First-principles data

crystal  symmetry  method  formation energy per atom [eV per atom]
BaPd2SnSb  P21/m  PET-OMat-S (machine-learned potential)  -0.8